Rh3BSn(101) slab (P4/mbm, #127), 10.2 Å film
functional: BEEF-vdW
electron work function: 4.60 eV

ordered In0.125Al0.875N (Pm, #6), O substituting for N (site 2 of 8), 1 in 16
functional: SCAN+rVV10
remark: doubtful: it includes the strain energy of another functional's geometry
substitution energy: -0.05 eV

NiTeS (P3m1, #156), free-standing 2D crystal, 1 layer
functional: LDA (VWN)
N(E) within ~0.2 eV of E_F: 0.652 states/eV per atom

MgBaH4 (Cmcm, #63), Ga substituting for Mg, 1 in 8
functional: HSE06
remark: doubtful: it includes the strain energy of another functional's geometry
substitution energy: 2.44 eV

CoV (Pm-3m), (110) surface, 6.1 Å film
functional: PBEsol+DMFT
calculated band-gap energy: 0.00 eV

gray antimony (Sb), substitutional Ni atom, 1 in 32
functional: r2SCAN+rVV10
N(E) within ~0.4 eV of E_F: 0.327 states/eV per atom

V3C2Si (P6_3/mmc, #194), neutral C vacancy, 48-atom cell
functional: r2SCAN
mean outward relaxation of the nearest neighbours around the defect: 0.039 Å
displacement d_max of the most displaced host atom: 0.064 Å

A15 IrNb3, As substituting for Ir, 1 in 8
functional: r2SCAN
a: 5.146 Å
mean dopant-site bond length (CN = 12): 2.857 Å
ΔV/V (per-atom volumes): -0.264 %

La2SnO5 (Pbam)
functional: SCAN
calculated largest energy gap near the Fermi level: 2.741 eV
calculated HOMO-LUMO energy gap ΔE_HL: 2.741 eV

GaAu2MgBa (I-4m2, #119)
functional: HSE03
N(E) within ~0.4 eV of E_F: 0.467 states/eV per atom

Cr3V (Cmcm, #63), neutral vanadium vacancy, 32-atom cell
functional: PBEsol
N(E) within ~0.4 eV of E_F: 0.762 states/eV per atom

CrTiHf2N4(100) slab (I-4m2, #119), 6.6 Å film
functional: r2SCAN
electron work function: 2.64 eV

Fe4YSi2(100) slab (P4_2/mnm, #136), 7.0 Å film
functional: PBEsol+DMFT
max. long-lived d moment (PM state): 1.564 Bohr magnetons
largest unscreened (instantaneous) d-shell local moment: 2.237 Bohr magnetons
effective mass enhancement: 2.570

TaCrSr2O6 (I4/m, #87), Rb substituting for Sr, 1 in 8
functional: r2SCAN+rVV10
remark: not the ground state
net spin magnetic moment per cell: 11 Bohr magnetons
maximum local spin moment: 2.318 Bohr magnetons

AgTl2CrCl6 (C2/m), (010) surface, 10.3 Å film
functional: r2SCAN
electron affinity (EA): 4.92 eV

ordered Al0.4Ga0.6P (Imm2, #44)
functional: HSE06
mean atomic volume: 20.5 Å^3/atom

ordered In0.8Al0.2P0.8Sb0.2(11-20) slab (Cm, #8), 8.4 Å film
functional: HSE06
calculated direct band gap: 1.819 eV

AgYSSe (R-3m, #166)
functional: HISS
calculated band-gap energy: 2.82 eV

Sn5InAg3Au3Pd3 (R3, #146)
functional: r2SCAN+SOC
N(E) within ~0.4 eV of E_F: 0.281 states/eV per atom

Al2Pt3La (P6/mmm, #191), Sn substituting for Al, 1 in 12
functional: BEEF-vdW
N(E) within ~0.4 eV of E_F: 0.417 states/eV per atom

Bi2In2Au3(110) slab (C2/m, #12), 4.1 Å film
functional: r2SCAN
remark: doubtful: the cells may differ in a second way, such as a distortion that only some of them made, so their differences needn't come from the stated change
electron work function: 4.41 eV

Ti2Si(10-10) slab (P-62m, #189), 17.7 Å film
functional: PBEsol
electron work function: 4.01 eV

HgZn4S2Te3 (R3m)
functional: r2SCAN
mean atomic volume: 26.1 Å^3/atom

CrPd2Au (P4/mmm)
functional: HSE06
remark: doubtful: the run may have ended in a false, metastable or unconverged electronic or spin state
N(E) within ~0.4 eV of E_F: 0.514 states/eV per atom
spin polarization near the Fermi level: 48.27 %
maximum local spin moment: 3.864 Bohr magnetons

ordered Cs0.5Li0.5CuBr2(100) slab (I222, #23), 9.8 Å film
functional: MS0
ionization energy: 5.38 eV

Al2NiLu(001) slab (Cmcm, #63), 16.9 Å film
functional: r2SCAN-L
electron work function: 4.05 eV

VHf6CN6 (I4/mmm, #139), W substituting for Hf (site 3 of 3), 16.7% W
functional: r2SCAN+SOC
N(E) within ~0.4 eV of E_F: 0.416 states/eV per atom

La2Pt3AgSi4 (P-4m2), Ge substituting for Si (site 1 of 3), 12.5% Ge
functional: PBEsol
N(E) within ~0.4 eV of E_F: 0.439 states/eV per atom

TiBa2Se4 (I4/mmm, #139)
functional: PET-OMat-S (machine-learned potential)
Voigt–Reuss–Hill shear modulus: 21.48 GPa
E_Hill: 55.81 GPa
elastic stiffness c11: 82.19 GPa
elastic stiffness c12: 27.11 GPa
elastic stiffness c13: 28.63 GPa
elastic stiffness c33: 83.61 GPa

AlFe3(100) slab (I4/mmm, #139), 4.0 Å film
functional: r2SCAN
remark: doubtful: it includes the strain energy of another functional's geometry
surface energy per unit area: 2.19 J/m^2

Na3LaCl6 (R-3), (11-20) surface, 3.5 Å film
functional: HSE06
calculated band-gap energy: 5.65 eV

SnGe2(110) slab (Imma, #74), 6.0 Å film, hydrogen-capped
functional: r2SCAN+rVV10
calculated band-gap energy: 2.23 eV